Calculations on CuLaMgP2 [No. 156] with DFT (r2SCAN) yield an electron band mass of 0.53 m₀.

With hybrid DFT (HSE06), we obtain for Be2Zn3S2Te3 [R3m] an electron band mass of 0.24 m₀.

With hybrid DFT (HSE06), we obtain for Ga2GeTe [I-42d] an electron band mass of 0.05 m₀.

Calculations on Sn4S7Te [No. 160] with hybrid DFT (HSE06) yield an electron band mass of 0.37 m₀.

Calculations on InMnAgSe3 [No. 1] with DFT (r2SCAN) yield an electron band mass of 0.15 m₀.

Calculations on CdLiCsO2 [No. 156] with DFT (r2SCAN) yield an electron band mass of 0.32 m₀.

With hybrid DFT (HSE06), we obtain for BaH4O2BrCl [Cm] an electron band mass of 0.50 m₀.

Calculations on AlHgSeI [No. 156] with DFT (PBEsol) (remark: doubtful: it relaxed to a cell whose proportions differ from the given one's by over 8%) yield an electron band mass of 0.18 m₀.